Simulation summary

crystal; space group; system; functional; remark; result; experimental value
Sc4SeS3; Cmmm; (201) surface; r2SCAN+rVV10; -; surface energy γ 0.8 J m-2; -
Ag5Zn8; I-43m; -; DFT-r2SCAN; -; enthalpy of formation 0.0 eV/atom; formation enthalpy -103 kJ/mol (298 K)
phase III thallium(I) nitrate; -; -; DFT-HSE06; -; "n-type Fermi surface complexity factor Nv*K* from HSE06 1.9; me* (HSE06, lightest direction) 2.84 mₑ; HSE06 electron effective mass along the heaviest direction 2.99 mₑ; smallest HSE06 direct gap between the first and second conduction bands near the band edge 0.00 eV; assured n-type complexity factor calculated with the HSE06 hybrid functional 0.9; assured DOS mass md* for electrons from HSE06 2.36 mₑ"; -
Zn3HgTe4; I-42m; -; DFT-HSE06; -; "calculated minimum direct energy gap 1.56 eV; calculated energy gap including spin-orbit interaction 1.25 eV"; -
AgYbS2 (100); I41/amd; -; r2SCAN+rVV10; -; surface energy γ 0.7 J m-2; -
β-zinc diphosphide; -; Sn atom occupying a P lattice site; the study of a defect (r2SCAN, against HSE06's band edges); -; defect formation energy at mid-gap under the most favorable growth conditions 1.40 eV; -
ReMo3Ti4Cu24Se32; I-42m; -; DFT-r2SCAN; the magnetic order is undecided; net magnetization 0.0 μB per atom; -
Zr3SnO8; P1; (001) surface; DFT-r2SCAN; -; surface energy γ 1.4 J m-2; -
NiCdBi; F-43m; (110) surface; the study of adsorption in HSE06+D4 (starting from r2SCAN's structures); -; ΔE_H* (HSE06+D4) -0.301 eV; -
PdFe5 (010); Cmmm; -; RPBE; -; E_ads(O) from RPBE -0.677 eV; -
AgAsSe (010); Pnma; slab: large; RPBE; relaxed again to a b axis 7% longer than its try's; "*OH adsorption energy ΔE from RPBE -0.02 eV; *OOH adsorption energy ΔE from RPBE 3.40 eV; ΔE_OH* − ΔE_OOH* calculated with RPBE -3.41 eV"; -
Hf3P (120); P42/n; -; DFT-r2SCAN; -; surface energy γ 2.1 J m-2; -
Ta16ZnBa7O48; Cm; -; B3LYP; -; "density ρ 6.78 g/cm3; E_compound − E_competing phases 19 meV per atom"; -
ZrGe4O10; P-1; (100) surface; DFT-r2SCAN; -; surface energy γ 1.2 J m-2; -
MgZn3Te4; I-42m; (110) surface; r2SCAN+rVV10; -; surface energy γ 0.4 J m-2; -
PdIn26N27; F-43m; -; DFT-HSE06; -; "density ρ 6.92 g/cm3; E_compound − E_competing phases 191 meV per atom"; -
Sn3GeTe4; R3m; -; HSE06 with spin-orbit coupling; -; "difference between the direct and fundamental band gaps (HSE06+SOC) 0.00 eV; HSE06 energy gap without minus with spin-orbit interaction 0.15 eV"; -
K2Ag2GeSe4; Fddd; -; r2SCAN+rVV10; -; net magnetization 0.0 μB per atom; -
ZnHgS2; R3m; -; HSE06+D3; -; calculated band gap Eg 1.5 eV; -
double perovskite barium indium tantalate; -; -; DFT-HSE06; -; "n-type Fermi surface complexity factor Nv*K* from HSE06 2.5; me* (HSE06, lightest direction) 3.15 mₑ; HSE06 electron effective mass along the heaviest direction 3.15 mₑ; smallest HSE06 direct gap between the first and second conduction bands near the band edge 0.00 eV; assured n-type complexity factor calculated with the HSE06 hybrid functional 2; assured DOS mass md* for electrons from HSE06 4.13 mₑ"; -
Ga17SbO42As6; P1; -; r2SCANh; -; enthalpy of formation -1.8 eV/atom; -
TiNb2; Cmcm; (061) surface; DFT-PBEsol; -; E_vac − EF 3.8 eV; -
YLa3O6; R-3; Ba atom occupying a La lattice site; r2SCAN, against HSE06's band edges; -; "acceptor ionization energy ΔEA from the valence band edge 0.88 eV; depth of the defect's deepest level from the nearer band edge 0.88 eV"; -
TaTe5; Cmcm; -; r2SCAN+rVV10; -; "elongation of the Wulff shape 1.65; Wulff shape flatness 1.42; Wulff area ratio A_{hkl}/A_total for the dominant form 33 %; mean specific surface energy of the Wulff polyhedron 0.23 J m-2; formation energy at a particle size of 5 nm -0.116 eV/atom; sphericity of the equilibrium crystal shape 0.85"; -
PbAg3S4; I-42m; -; r2SCAN+rVV10; -; net magnetization 0.0 μB per atom; -
Sr3In11; Immm; -; r2SCAN+rVV10; -; "elongation of the Wulff shape 1.01; Wulff shape flatness 1.01; Wulff area ratio A_{hkl}/A_total for the dominant form 36 %; mean specific surface energy of the Wulff polyhedron 0.67 J m-2; formation energy at a particle size of 5 nm -0.279 eV/atom; sphericity of the equilibrium crystal shape 0.95"; -
Pd4CaSb2 (210); P42/mnm; -; DFT-r2SCAN; -; E_vac − EF 3.9 eV; -
Zr3FeI3; P21/m; -; r2SCAN+rVV10; -; "shear modulus μ 21 GPa; modulus of elasticity 50 GPa"; -
Al31NbO48; R3; -; DFT-r2SCAN; -; B0 252 GPa; -
wurtz-stannite MgCu2SiSe4 (120); -; -; r2SCAN+rVV10; -; surface energy γ 0.4 J m-2; -
Cu5S4; P3m1; -; DFT-r2SCAN; -; "density ρ 5.02 g/cm3; E_compound − E_competing phases 48 meV per atom; cohesive energy Ec 3.71 eV/atom; N(EF) 0.24 per eV per atom"; -
CuGa8B7F32; P1; -; DFT-HSE06; -; calculated band gap Eg 2.4 eV; -